compound  space group  functional  mean bond length at the Al site for 12-fold coordination [Å]
Ag1 Al5 Ti2  Amm2  r2SCAN  2.817
Al1 Au2 In1 Pd8  P-1  r2SCAN  2.768